formula; case; method; remark; result
substrate-free film of 6 cation layers cut parallel to (001) from crystalline TiO2 of the α-PbO2 structure type (Pbcn); indexed on a 4.5 × 5.5 × 4.9 Å cell, 2×1 cell, with 2 HF taken up on each face per 50 Å² cell; r2SCAN+rVV10; not checked against measurements; "mean cation Bader charge in cation layer 1 (counted from the surface, mean of both faces) 2.34 e; mean cation Bader charge in cation layer 2 (counted from the surface, mean of both faces) 2.34 e; mean cation Bader charge in cation layer 3 (counted from the surface, mean of both faces) 2.35 e"
free-standing (01-11) film of 6 cation layers cut from hexagonal (P-3m1) La2O3; indexed on a 3.9 × 3.9 × 6.1 Å cell, 2×1 cell, with 1 × (3 O replaced by 2 N) on each face per 55 Å² cell; r2SCAN+rVV10; not checked against measurements; "mean cation Bader charge in cation layer 1 (counted from the surface, mean of both faces) 1.94 e; mean cation Bader charge in cation layer 2 (counted from the surface, mean of both faces) 2.04 e; mean cation Bader charge in cation layer 3 (counted from the surface, mean of both faces) 2.07 e"
free-standing fluorite-type CeO2 (Fm-3m) nanosheet with (111) faces and 5 cation layers; with 1 × (3 O replaced by 2 N) on each face per 51 Å² cell; r2SCAN+rVV10; not checked against measurements; "mean cation Bader charge in cation layer 1 (counted from the surface, mean of both faces) 2.25 e; mean cation Bader charge in cation layer 2 (counted from the surface, mean of both faces) 2.35 e; mean cation Bader charge in cation layer 3 (counted from the surface, mean of both faces) 2.39 e"
a free-standing (110) film of 2 cation layers cut from tetragonal (P42/nmc) Hf0.5Zr0.5O2; indexed on a 3.6 × 3.6 × 5.2 Å cell, Hf and Zr in alternate planes, in-plane lattice relaxed, with areas as cut, bare; r2SCAN+rVV10; "not checked against measurements; the film left that phase as it relaxed, and what it became depends on the search"; mean cation Bader charge in cation layer 1 (counted from the surface, mean of both faces) 2.60 e